Computed values

[PBEsol] Cu2HgIn2Se5 [Cm]: bulk modulus K = 60 GPa